compound & symmetry & case & theory & remark & result \\
\hline
In3AlGa2P2As4 & C222 & - & DFT (r2SCAN) & - & reciprocal of the direction-averaged inverse hole effective mass 0.124 m0 \\
SnGe₂SiO₈ & Pm, #6 & - & DFT (r2SCAN) & - & reciprocal of the direction-averaged inverse hole effective mass 1.365 m0 \\
CSiO₄ & C222₁, #20 & - & DFT (PBE) & - & reciprocal of the direction-averaged inverse hole effective mass 2.001 m0 \\
SrMgO₄ & P2₁/c, #14 & - & DFT (PBE) & - & reciprocal of the direction-averaged inverse hole effective mass 2.646 m0 \\
AlIn₃AsSb₃ & R3m, #160 & - & DFT (r2SCAN) & - & reciprocal of the direction-averaged inverse hole effective mass 0.314 m0; maximum zone-centre phonon frequency ω_max of the modelled cell 302.1 cm-1; ΔH_mix relative to In₄AsSb₃ (P4̄3m) and Al₄AsSb₃ (P4̄3m) 6.656 meV per atom \\
Ca₃SnTa₄O₁₄ & R3̄m, #166 & - & DFT (LDA) & - & reciprocal of the direction-averaged inverse hole effective mass 2.497 m0 \\
PbGeBi2Te5 & P1 & - & DFT (PBEsol) & - & reciprocal of the direction-averaged inverse hole effective mass 0.190 m0 \\
Pb₄HfZrSn₂O₁₂ & Amm2, #38 & - & mBJ & - & reciprocal of the direction-averaged inverse hole effective mass 0.754 m0 \\
WSTe & R3m, #160 & - & PBE+D3(BJ) & - & reciprocal of the direction-averaged inverse hole effective mass 0.787 m0 \\
boron nitride (BN) & Fmm2, #42 & two-dimensional structure, N = 2 layers & DFT (LDA) & - & reciprocal of the direction-averaged inverse hole effective mass 0.657 m0 \\
Ga₃SeS₂ & C2/m, #12 & - & PBEsol+D3 & - & reciprocal of the direction-averaged inverse hole effective mass 0.307 m0 \\
Zn3Cd5S4Se2Te2 & Cm & - & mBJ & - & reciprocal of the direction-averaged inverse hole effective mass 0.460 m0 \\
As₂PN₅ & Cm, #8 & - & GLLB-SC & - & reciprocal of the direction-averaged inverse hole effective mass 1.622 m0 \\
Zn₂SnSiO₆ & R3, #146 & - & DFT (r2SCAN) & - & reciprocal of the direction-averaged inverse hole effective mass 2.506 m0; ΔH_mix relative to ZnSnO₃ (R3c) and ZnSiO₃ (R3c) 12.03 meV per atom \\
ScHO2 & Cmc21 & - & rev-vdW-DF2 & doubtful & reciprocal of the direction-averaged inverse hole effective mass 1.127 m0 \\
CdMnCl₄ & C2/m, #12 & - & DFT (LDA) & doubtful & reciprocal of the direction-averaged inverse hole effective mass 1.570 m0 \\